DFT results

Crystal; Space group; System; Functional; Result
(111) cubic scandia surface; -; top layer 3 O, then 3 O and 3 O; r2SCAN; outward shift δz of outer O atoms with respect to mid-slab -0.05 Å
(001) monoclinic AgGeSeS2 surface; C2/m; top layer S, then Ge; r²SCAN+rVV10; outward shift δz of outer S atoms with respect to mid-slab -0.01 Å
(010) orthorhombic Ga2AlN3 surface; Imm2; top layer GaN, then AlN; r2SCAN; "outward shift δz of outer N atoms with respect to mid-slab 0.00 Å; outward shift δz of outer Ga atoms with respect to mid-slab -0.21 Å"
(0001) rhombohedral Hf5S8 surface; R-3m; top layer a half layer of Hf, then 4 S; r2SCAN; outward shift δz of outer Hf atoms with respect to mid-slab -0.53 Å
(111) monoclinic Ca5CuO6 surface; C2/m; top layer Ca2O2, then CaCuO2; r2SCAN; outward shift δz of outer Ca atoms with respect to mid-slab 0.05 Å
(331) cubic potassium hexabromoplatinate surface; -; top layer 2 Br (out of KBr3), then KBr (out of KBr3) and Pt; r²SCAN+rVV10; outward shift δz of outer Br atoms with respect to mid-slab -0.06 Å
(1-11) triclinic Au2SnF8 surface; P-1; top layer F, then F and AuF; r²SCAN+rVV10; outward shift δz of outer F atoms with respect to mid-slab -0.13 Å
(01-1) triclinic Sb8Se3S9 surface; P-1; top layer 2 S, then Se; r²SCAN+rVV10; outward shift δz of outer S atoms with respect to mid-slab -0.05 Å
NaPt3B; P6/mmm; (10-11) surface, ending in half a plane of Na over 3 Pt; r2SCAN; outward shift δz of outer Na atoms with respect to mid-slab 0.27 Å
rhombohedral potassium hexanitroruthenate(II) (K4Ru(NO2)6); R-3; (10-11)-oriented surface, top layer O, then KO; r2SCAN; outward shift δz of outer O atoms with respect to mid-slab -0.07 Å
(100) tetragonal Ta5As4 surface; I4/m; top layer As, then Ta; r2SCAN; outward shift δz of outer As atoms with respect to mid-slab -0.04 Å
monoclinic calcium orthotellurate (Ca3TeO6); P21/c; (010)-oriented surface, top layer O, then O and CaO; r2SCAN; outward shift δz of outer O atoms with respect to mid-slab -0.17 Å
(001) monoclinic Ba2Nb6O15(TeO3)2 surface; C2/m; top layer a half layer of O, then Ba; r2SCAN; outward shift δz of outer O atoms with respect to mid-slab -0.14 Å
monoclinic gadolinium oxyorthosilicate (Gd2SiO5); C2/c; (001)-oriented surface, top layer Gd, then O; r2SCAN; outward shift δz of outer Gd atoms with respect to mid-slab -0.41 Å
(110) rocksalt gallium(II) telluride surface; -; top layer a half layer of GaTe, then GaTe; r2SCAN; "outward shift δz of outer Ga atoms with respect to mid-slab -0.26 Å; outward shift δz of outer Te atoms with respect to mid-slab 0.17 Å"
Li2NbF6; P-31m; (10-10) surface, ending in LiF2 over NbF2; r2SCAN; "outward shift δz of outer F atoms with respect to mid-slab -0.06 Å; outward shift δz of outer Li atoms with respect to mid-slab -0.23 Å"